Ir4Si5 (space group P21/m), electrons; HSE06 + spin-orbit coupling; Seebeck coefficient S at T = 600 K and doping concentration 1e+18 cm⁻³ -3 uV/K; Seebeck coefficient S at T = 600 K and doping concentration 1e+19 cm⁻³ -3 uV/K; Seebeck coefficient S at T = 600 K and doping concentration 1e+20 cm⁻³ -2 uV/K; Seebeck coefficient S at T = 600 K and doping concentration 1e+21 cm⁻³ 0 uV/K